monoclinic ZrO2 (P21/c), Mg on Zr's site next to Ti on Zr's site, charge -1, spin 1/2, about C1 symmetry, nucleus: Zr with 7 O at 2.06 to 2.26 Å, 2.26 Å from the atom with the most spin
functional: DFT-HSE06
remark: this charge is never the stable one; the isotropic part is numerically unsure by about 3 MHz; the isotropic part lacks core polarization
smallest-magnitude principal value of the ⁹¹Zr hyperfine tensor: 10.8 MHz
A(⁹¹Zr) principal value (middle in magnitude): 11.5 MHz
A(⁹¹Zr) principal value (largest in magnitude): 12.4 MHz

orthorhombic antimony sulfide, As in an interstitial position
functional: DFT-HSE06
remark: a lower state may be missing; this method missed its lab check
(+3/+1) defect level above the top of the valence band: 0.87 eV
(+3/+1) defect level below the bottom of the conduction band: 0.96 eV
(+1/-1) defect level above the top of the valence band: 1.19 eV
(+1/-1) defect level below the bottom of the conduction band: 0.65 eV
(-1/-3) defect level above the top of the valence band: 1.42 eV
(-1/-3) defect level below the bottom of the conduction band: 0.42 eV

β-Si3N4(0001) surface terminated with 6.0 NH2 and 6.0 NH per nm², band of the symmetric N-H stretch of NH2 bonded to Hf (the higher in wavenumber of 2 such; one mode per cell) at the reacting site after the step N-H* + N-Hf(NH2)3* → (N)2Hf(NH2)2* + NH3 (earlier: HfCl4 binds at N-H and loses Cl as HCl, then NH3 replaces the grafted group's Cl with NH2, releasing HCl (three times)), in-plane cell area of 1.5 nm²
functional: DFT-PBEsol
remark: not checked against measurements; the product may have lower forms
out-of-plane IR intensity per cell: 1.1 km/mol

short-circuited capacitor of tetragonal P4mm BaTiO3 (001) between a SrO-terminated SrRuO3(001) bottom electrode and an Au(001) top electrode, 17 cation layers ending in TiO2, cubic perovskite SrRuO3 and fcc Au coherently strained to the film, ideal abrupt interfaces, single-domain, P ↓, layers numbered downward from the top
functional: r²SCAN+rVV10
remark: not checked against measurements
cation ⟨q_Bader⟩ in cation layer 1: 2.24 e
cation ⟨q_Bader⟩ in cation layer 2: 1.57 e
cation ⟨q_Bader⟩ in cation layer 3: 2.30 e
cation ⟨q_Bader⟩ in cation layer 4: 1.56 e
cation ⟨q_Bader⟩ in cation layer 5: 2.30 e
cation ⟨q_Bader⟩ in cation layer 6: 1.56 e

m-hafnia, La substituting for Hf complexed with Zr substituting for Hf, charge +1, spin 1, about C1 symmetry, nucleus: O with 1 O at 2.10 Å and 4 Hf at 2.20 to 2.45 Å, 4.9 Å from the atom with the most spin
functional: DFT-HSE06
isotropic ¹⁷O hyperfine constant A_iso: -37.4 MHz
uniaxial hyperfine constant b of the oxygen-17 nucleus (A∥ = a + 2b): -36.2 MHz
electric quadrupole interaction constant eQV_zz/h of O-17: -7.07 MHz
asymmetry parameter of the electric-field-gradient (EFG) tensor: 0.06
integrated spin magnetization in the atom's Voronoi volume: 0.444 electrons
atomic s spin population ρs (PAW sphere): 0.012 electrons

K/Nb co-doped perovskite BaTiO3 (2 K_Ba + 2 Nb_Ti per 8 f.u.), single special quasi-random structure, zero-stress relaxed, space group Cm (No. 8), pseudocubic axes with a ≤ b ≤ c, monodomain, 0 K, constant-strain conditions
functional: r²SCAN+rVV10 with PBEsol's Born charges and ε∞
remark: this method missed its lab check; the cell is polar, so this may be a frozen ferroelectric's response
lowest principal static dielectric constant: 36.5
intermediate principal component of the diagonalized static dielectric tensor: 123
max. principal static k-value: 165

4H-SiC (P63mc), Sc on Si's site next to a vacancy of C, 4H polytype, charge 0, spin 1/2, on the hexagonal site of C and the quasi-cubic site of Si, about Cs symmetry, nucleus: Si with 4 C at 1.88 to 1.89 Å, 3.01 Å from the atom with the most spin, mean of 2 alike
functional: DFT-HSE06
remark: the isotropic part lacks core polarization
²⁹Si isotropic hf coupling (Axx + Ayy + Azz)/3: -15.9 MHz
silicon-29 dipolar hyperfine coupling constant (A∥ − A_iso)/2: -1.77 MHz

2H-molybdenum diselenide (P6_3/mmc), Bi substituting for Se, at the chemical-potential limit giving the lowest formation energy, Δμ(Bi) = 0 eV, Δμ(Se) = -1.13 eV (elemental references)
functional: r²SCAN+rVV10 with HSE06 band edges
remark: not checked against measurements
formation energy at the VBM for charge state 0: 1.24 eV
formation energy at the VBM for charge state -1: 1.55 eV
formation energy for EF in the middle of the band gap: 0.85 eV

near-interface O dangling bond back-bonded to three Hf for amorphous HfO2 on monolayer MoS2, 1.8 Å into the amorphous HfO2 from interface 1, total charge 0, reaction: O-H → bare O + H on a nearby anion
functional: HISS + transition-state theory with a kT/h prefactor
remark: one path at one site in one model; not checked against measurements
log10 of the zero-point-energy-corrected forward reaction frequency in Hz (s⁻¹) at 125 °C: 5.7
log10 of the zero-point-energy-corrected forward reaction frequency in Hz (s⁻¹) at 400 °C: 8.9
decadic logarithm of the ZPVE-corrected rate constant of the reverse reaction in s⁻¹ at 125 °C: -0.5
decadic logarithm of the ZPVE-corrected rate constant of the reverse reaction in s⁻¹ at 400 °C: 5.2

(101)-oriented alpha-cristobalite SiO2 with 4.9 Q3 Si-OH surface sites per nm², band of the Sn-O stretch of OH bonded to Sn (the higher in wavenumber of 2 such; one mode per cell) at the reacting site before the step Sn-O-H* + HfCl4 → Sn-O-HfCl3* + HCl (earlier: SnCl4 binds at O-H and loses Cl as HCl, then H2O replaces the grafted group's Cl with OH, releasing HCl (three times)), in-plane cell area of 1.6 nm²
functional: DFT-PBEsol
remark: such values missed their lab check in r2SCAN+rVV10
vibrational frequency in the harmonic approximation: 611 1/cm

aqueous-phase rupture of the Si–O linkage by H2O, facilitated by H3PO4, in hafnium silicate modeled as the cluster SiF3-OHf(OH)3, 3 extra explicit H2O, [etchant] = 1 M, associative pathway
functional: PBE0-D3(BJ)/SMD//B3LYP-D4
remark: this method missed its lab check; in ωB97M-V/SMD it lies below a neighboring minimum, so is no barrier from that side; includes the metal's uptake of water; the metal may hold too few waters; forms with a further bridge, which can be much lower, were left out
Gibbs free energy change from the isolated reactants to the second transition state (hydrogen transfer) at 25 °C: -26.0 kJ/mol
G(TS4) − G(separated reactants) for H transfer at 25 °C: -16.8 kJ/mol

amorphous In-Ga oxide (In:Ga = 2:1), In atom (bonded to 5 O; to 6 O without the defect; 2.31 Å from the defect) at an O vacancy (charge +2; the missing O was bonded to 2 In and 1 Ga; nearest metals Ga at 2.0 Å, In at 2.3 Å, In at 2.5 Å, Ga at 2.7 Å and In at 3.0 Å)
functional: DFT-r2SCAN
remark: not checked against measurements; a learned potential made the glass; without the cell's charged background, about 0.2 eV higher per unit of positive charge; with the core hole its sign may differ
initial-state In 1s binding energy relative to the average for indium in the defect-free film: -0.06 eV
ΔEB(In 1s, initial state) with respect to the same site in the defect-free cell: 0.10 eV

wurtzite Al0.67Sc0.33N with Hf on 2.08% of the cation sites and C on 2.08% of the anion sites, stress-free, one quasi-random Al31Sc16HfCN47 cell, lowest unconstrained path found for polarization reversal in 48 formula units
functional: DFT-r2SCAN
remark: not checked against measurements
ΔEsw (switching barrier): 64.7 meV per formula unit

GaN(0001), with OH on three in four of the top Ga atoms and H2O on the rest, Si atom (in Cl5Si2; bonded to 3 Cl and Si) of the adsorbed product of the step O-H* + Si2Cl6 → O-Si(SiCl3)Cl2* + HCl (SiCl3 = trichlorosilyl), coverage 0.95 per nm²
functional: HSE06 ΔSCF on r²SCAN+rVV10 geometries
remark: not checked against measurements; the slab has an unscreened polarization field; the surface is metastable, as it has a lower form; the product may have lower forms
Si 2p3/2 binding energy shift relative to Si bonded to 3 Cl and Si in gas-phase Si2Cl6: -1.67 eV

transition state of the gas-phase reaction Ru(cyclo[CHCHCHCHN])(EtCp) + Si(CH3)(OSiH3)3 → Ru(cyclo[CHCHCHCHN])(CH3) + Si(OSiH3)3(cyclo[C(CH2CH3)CHCHCHCH]), singlet path, step 1 of 2; second reactant: a molecular model of a methyl; surface modeled: a low-k organosilicate
functional: ωB97X-D3(BJ)
r_Ru–C (bond cleaved in the reaction): 2.10 Å
MBO(Ru–C) for the bond broken during the reaction: 1.79
r_Si–C (bond cleaved in the reaction): 1.98 Å
MBO(Si–C) for the bond broken during the reaction: 0.83
Ru-C internuclear distance for the bond formed in going from reactants to products: 2.33 Å
Mayer bond order of the new Ru–C bond made by the reaction: 0.41

β-Ga2O3(010) (clean surface), etch step *OH + *OH → *O + H2O(g) (H2O forming from OH and a neighbouring OH; once the site has reacted with 2 HF), simulation cell of 1.37 nm²
functional: HSE06-D3(BJ)//r²SCAN+rVV10
remark: not checked against measurements; other bonds change too; the initial surface may have a lower form; the surface is metastable, as it has a lower form
reaction energy (to the separated products, at the best site found): 2.48 eV

titanium disilicide (Cmcm), free-standing 1.14 nm thick (110) film, 20 atomic planes, both surfaces truncated at the Si plane 0.40 Å above the next Si plane, current in the [1-10] direction at 300 K
functional: PBEsol on rescaled r²SCAN geometries
remark: not checked against measurements
width-normalised Sharvin conductance GSh/W: 3.43 G₀/nm
ballistic conductance per unit area: 0.235 ×10¹⁵ S/m²
ballistic conductance per unit area relative to bulk: 0.933
conductivity normalised by its bulk value at the same constant τ: 0.571

In-Ga-Zn oxide (amorphous, 2:1:2 metal atomic ratio), O atom (bonded to 3 In and 1 Zn; 3.74 Å from the defect) at an O vacancy (charge 0; the missing O was bonded to 1 In and 3 Zn; nearest metals Zn at 1.5 Å, In at 1.9 Å, Zn at 2.3 Å, Zn at 2.5 Å and Zn at 3.7 Å)
functional: LAK on r²SCAN geometries
remark: such values missed their lab check; a learned potential made the glass
¹⁷O quadrupole coupling constant (C_Q): -2.57 MHz

amorphous In-Ga-Zn oxide (In:Ga:Zn = 4:1:1), O atom (bonded to 1 In, 1 Ga and 2 Zn; 2.69 Å from the defect) at an O vacancy holding one H (charge +1; as H on metal; the missing O was bonded to 2 In, 1 Ga and 1 Zn; nearest metals Ga at 1.9 Å, In at 2.3 Å, Zn at 2.5 Å, In at 2.7 Å and In at 3.9 Å)
functional: HSE06 on r²SCAN geometries
remark: such values missed their lab check; a learned potential made the glass
¹⁷O quadrupole coupling constant (C_Q): -3.77 MHz

reaction Rh(MeCp)(chd)* + O* → Rh(MeCp)* + cyclo[CH(O)CHCH2CH2CHCH]* on Rh(100), chd: 1,3-cyclohexadiene
functional: RPBE//rev-vdW-DF2
remark: this method puts whole depositions too far uphill; an adsorbed state has a lower form, perhaps behind a barrier; a ligand is bound by another atom than usual; an adsorbate's ring lies on the surface, and has nearly left its metal
surface reaction energy ΔE, each adsorbate in its own cell: -1.06 eV

dissociation of adsorbed HCHO into adsorbed HCO and H on Br-precovered Mo(110) (6.2 Br atoms per nm²), in-plane cell area 1.12 nm²
functional: harmonic transition-state theory on RPBE//rev-vdW-DF2
remark: any barrier to entering the layer is left out
common logarithm of the reaction probability per surface collision from the gas phase at 300 °C, layer blocking not included: -0.4

Ti substituting for Ni at the NiAl(110)/Si-terminated 3C-SiC(111) coincidence interface, substitutional solute on the Ni sublattice at 0.6 Å from the interfacial plane, 1.16 nm² per solute, 10:14 supercell matching, rotation 10.9°, in-plane strain in SiC of 1.4% and -0.6%
functional: DFT-r2SCAN
remark: not checked against measurements; an idealized interface, with no sites tried inside the SiC
E_seg relative to a substitutional site in bulk NiAl (negative if bound): -1.74 eV

gaseous Mn(CO)(N2), name: carbonyl(dinitrogen)manganese
functional: ωB97M-V//ωB97X-D3(BJ)
remark: not checked against measurements; a ground state's spin is unsure; spin-contaminated
EA_ad: 0.82 eV

amorphous Ga-Zn oxide (Ga:Zn = 1:5), O atom (bonded to 1 Ga and 3 Zn; 3.01 Å from the defect) at an O vacancy holding one H (charge +1; as H on metal; the missing O was bonded to 1 Ga and 3 Zn; nearest metals Ga at 1.8 Å, Zn at 2.0 Å, Zn at 2.5 Å, Zn at 2.7 Å and Ga at 3.2 Å)
functional: HSE06 on r²SCAN geometries
remark: such values missed their lab check; a learned potential made the glass
¹⁷O quadrupole coupling constant (C_Q): 3.94 MHz

C on Ga's site with added H near the interface of Al2O3 on GaN(0001), depth 1.3 Å in the GaN, Ga-polar (0001) face against Al2O3, interface 1
functional: DFT-HSE06
remark: one site in one model; the passivant doesn't stay bonded at the defect; its depth differs with its charge; not checked against measurements
Eb vs. free H atom (EF = EV of GaN, positive when bound): 4.91 eV
H removal energy referenced to the free atom at EF = (Ec + Ev)/2 of GaN (positive if bound): 3.31 eV

In-Ga-Zn oxide (amorphous, 2:3:1 metal atomic ratio), O atom (bonded to 2 In and 1 Ga; 2.99 Å from the defect) at an O vacancy holding one H (charge +1; as H on metal; the missing O was bonded to 2 In and 1 Ga; nearest metals Ga at 1.9 Å, In at 1.9 Å, In at 2.5 Å, Ga at 2.9 Å and Zn at 3.0 Å)
functional: LAK on r²SCAN geometries
remark: such values missed their lab check; a learned potential made the glass
¹⁷O quadrupole coupling constant (C_Q): 3.75 MHz

amorphous In-Ga-Zn oxide (In:Ga:Zn = 2:1:3), O atom (bonded to 2 In and 2 Zn; 2.97 Å from the defect) at an O vacancy holding one H (charge +1; as H on metal; the missing O was bonded to 4 In; nearest metals In at 2.1 Å, In at 2.2 Å, In at 2.4 Å, In at 2.7 Å and Zn at 3.0 Å)
functional: HSE06 on r²SCAN geometries
remark: such values missed their lab check; a learned potential made the glass
¹⁷O quadrupole coupling constant (C_Q): -3.82 MHz

clean (10-10)-oriented AlN surface, Si atom (bonded to H and 3 Cl, and to N of the surface) of intact adsorbed SiHCl3, coverage = 1.08/nm2
functional: HSE06 ΔSCF on r²SCAN+rVV10 geometries
remark: its lab check passed, but had no case like this; partly dissociated, with a bond stretched by over 18%; at best metastable, as a reacted form is lower
binding energy Eb of the silicon 2p3/2 level with respect to the vacuum level of the surface without adsorbates (calibrated to one measured line): 108.06 eV

the gas-phase dissociation LaH(NMe2)2 → LaH(NMe2) + NMe2
functional: B2GP-PLYP-D3(BJ)//ωB97X-D3(BJ)
remark: not checked against measurements
dissociation energy at 0 K: 3.61 eV

Al4Sb3As (P-43m), I substituting for Sb, atomically ordered alloy, growth limit most favourable to defect formation, iodine and antimony chemical potentials of -1.06 and -0.48 eV, respectively, measured from the elements
functional: r²SCAN+rVV10 with HSE06 band edges
remark: not checked against measurements
formation energy at the VBM for charge state +2: 0.39 eV
formation energy at the VBM for charge state +1: 1.54 eV
formation energy at the VBM for charge state 0: 2.78 eV
formation energy for EF in the middle of the band gap: 1.81 eV

gaseous CF3Br, name: bromotrifluoromethane
functional: binary-encounter-Bethe (BEB) theory on G0W0 levels//ωB97X-D3(BJ)
remark: not checked against measurements
total electron ionization cross section at 100 eV: 8.51 Å²
total electron ionization cross section at 200 eV: 7.37 Å²
total electron ionization cross section at 500 eV: 4.67 Å²
total electron ionization cross section at 1000 eV: 2.93 Å²

Mg/Pt(111) (single adatom, B step, triangular microfacet)
functional: transition-state theory on RPBE with PBEsol's prefactor
remark: the same calculation in r2SCAN+rVV10 missed its lab check on barriers; only a scale, as the barrier is under 3 kT
intralayer hop rate per path on the terrace, 250 °C: 2e+11 s⁻¹
intralayer hop rate per path on the terrace, 400 °C: 3.7e+11 s⁻¹